{"formula": "[Cu(C2H3N)(H2O)3]⁺ in aqueous solution", "case": "distorted tetrahedral, singlet, ligand bound by 1 N; ligand, in any protonation state: acetonitrile", "xc": "ωB97M-V/SMD//B3LYP-D4 with no outer waters", "Wiberg bond order from Cu to the ligand's N": 0.28, "Wiberg bond order from Cu to water": 0.09}